Computed values

amorphous ternary oxide containing gallium and zinc in a mole ratio of 1 to 1, Ga atom (neighbours O at 1.86, 1.88 and 1.94 Å; nearest metal Zn at 2.77 Å; 3.88 Å from the defect) with the most spin in its sphere at an O vacancy holding one H (charge 0; as H on metal; the missing O was bonded to 1 Ga and 3 Zn; nearest metals Zn at 2.0 Å, Zn at 2.0 Å, Ga at 2.0 Å, Zn at 2.1 Å and Zn at 3.6 Å) by HSE06 on r²SCAN geometries (remark: not checked against measurements; a learned potential made the glass; this method's Ga and In couplings were 30 to 70% too small in two measured radicals; the isotropic part lacks core polarization; this form is never the stable one in HSE06) → isotropic ⁶⁹Ga hyperfine coupling 2020 MHz, principal ⁶⁹Ga hyperfine value (smallest in size) 1953 MHz, principal ⁶⁹Ga hyperfine value (middle in size) 1958 MHz, principal ⁶⁹Ga hyperfine value (largest in size) 2150 MHz
W(110) without adsorbates, one impact of a neutral 25 eV F atom, normal impact, in-plane distance from the aim point 0.87 Å for outermost-layer W and 0.84 Å for W at depth 2.1 Å, sample at 0 K, depths referenced to the topmost host atom, negative outward by r²SCAN molecular dynamics (remark: one trajectory, not a mean) → distance from the projectile to its nearest atom (at 0.5 fs) 3.13 Å, distance from the projectile to its nearest atom (at 4.3 fs) 2.53 Å, distance from the projectile to its nearest atom (at 8 fs) 1.95 Å, distance from the projectile to its nearest atom (at 11.8 fs) 1.42 Å, distance from the projectile to its nearest atom (at 13.8 fs) 1.30 Å, distance from the projectile to its nearest atom (at 17 fs) 1.51 Å
the aqueous cleavage of the Ti-O bond of Ti(OH)3-OSi(OH)3 (a cluster model of a silicate of Ti) by HF2⁻, 3 further explicit waters, etchant at 1 mol/L, a path on which the metal first binds the new group by ωB97M-V/C-PCM//B3LYP-D4 (remark: this method missed its lab check; the change with temperature is unreliable; the metal has fewer neighbors than in many solids, so may react far more easily than its film; the metal may hold too few waters; ωB97M-V's barriers on metals are below measured ones; forms with a further bridge, which can be much lower, were left out) → log10 of the Eyring rate per bond in s⁻¹ (80 °C, 1 mol/L of etchant) 4.8
gaseous PtCl4, name: platinum tetrachloride by r²SCAN-D4//ωB97X-D3(BJ) (remark: not checked against measurements) → vertical ionization energy 10.18 eV, vertical electron affinity 4.61 eV, adiabatic electron affinity 4.71 eV, anion vertical detachment energy 4.77 eV
the gas-phase ion-pair formation e⁻ + AsO2(OH) → AsO(OH)⁺ + O⁻ + e⁻ by PBE0-D3(BJ)//ωB97X-D3(BJ) (remark: not checked against measurements) → thermochemical threshold energy at 0 K 11.86 eV
the gas-phase dissociation SiMeF → SiF + CH3 by PBE0-D3(BJ)//ωB97X-D3(BJ) (remark: not checked against measurements) → bond dissociation energy at 0 K 3.13 eV
zinc-blende BP in F-43m, interstitial W by r²SCAN with HSE06 band edges (remark: a lower state may be missing; spin-orbit coupling matters here, and is left out; less sure for a partly filled d or f shell) → transition level above valence band (+2/+1) 0.35 eV, transition level below conduction band (+2/+1) 1.61 eV, transition level above valence band (+1/0) 0.80 eV, transition level below conduction band (+1/0) 1.16 eV
amorphous Si3N4 with 4.3×10¹⁴ cm⁻² NH2 and 4.3×10¹⁴ cm⁻² NH, reaction N-H* + Ru(EtCp)(NC4H4) → N-Ru(EtCp)* + pyrrole (Ru(EtCp)(NC4H4) = (ethylcyclopentadienyl)(pyrrolyl)ruthenium) at a full inhibitor layer of acetylacetone (enol) (bound by Hacac + NH2* → C5H7O2* + NH3; 3.4 per nm²), in-plane cell area 1.16 nm² by HSE06-D3(BJ)//r²SCAN+rVV10 (remark: not checked against measurements; from a constrained structure, not a true saddle; its edge-sharing tetrahedra may be unusually reactive; one patch of a glass that a learned potential made; the slab has a lower form) → transition-state energy (relative to the separated reactants) 5.30 eV, activation barrier (from the adsorbed state) 6.04 eV, shift of the transition-state energy by the inhibitor (inhibited less uninhibited surface, each at its best site) 5.05 eV